formula  space group  system  functional  remark  N(E) within ~0.4 eV of EF [states/eV per atom]
Sn6C  P-31c  on the lattice of Sn6O  GGA-PBEsol  doubtful  0.499